Calculated properties

Formula; System; Method; Remark; Result
amorphous SiC:H dielectric whose H atomic fraction is 42% (represented by Si40C44H60); reaction Si-H + H2 → Si-H + H2 of one molecule with one Si-H bond, at one 1.48 Å bond picked as typical, with the attacked Si bonded to H at 1.48, C at 1.85, C at 1.87 and C at 1.89 Å, and the leaving H to 1 Si, in the product; r²SCAN+rVV10; the glass is a bond-switching model; "Bader charge of the attacked Si 2.75 e; Bader charge of the molecule's attacking H -0.66 e"
hydrogenated amorphous SiCN with 39 atomic percent hydrogen (simulated as Si36N22C28H54); reaction Si-CH3 + HF → Si-F + CH4 of one molecule with one Si-CH3 bond, at one 1.87 Å bond picked as typical, with the attacked Si bonded to 2 N and 2 C, and the leaving C to 3 H and 1 Si at angles of 107°, 111° and 115° to the bond, before the molecule comes; r²SCAN+rVV10; the glass is a bond-switching model; "Bader charge of the attacked Si 2.91 e; Bader charge of the leaving C -0.72 e"
amorphous SiO2; reaction Si-O + CH3OH → Si-OCH3 + H-O of one molecule with one Si-O bond, at one 1.62 Å bond picked as typical, with the attacked Si bonded to 4 O, and the leaving O to 2 Si at an angle of 142° to the bond, with the molecule beside it, before it reacts; r²SCAN+rVV10; a learned potential made the glass; "Bader charge of the attacked Si 3.26 e; Bader charge of the leaving O -1.63 e; Bader charge of the molecule's O -1.18 e; Bader charge of the transferred H 0.61 e"
low-k organosilicate glass (SiCOH) with a 2:3 CH3:Si ratio (Si27C18O45H54 supercell); reaction Si-CH3 + H2O → Si-OH + CH4 of one molecule with one Si-CH3 bond, at one 1.83 Å bond picked as typical, with the attacked Si bonded to 3 O and 1 C, and the leaving C to 3 H and 1 Si at angles of 108°, 111° and 113° to the bond, in the product; r²SCAN+rVV10; the glass is a bond-switching model; "Bader charge of the attacked Si 3.26 e; Bader charge of the molecule's O -1.46 e"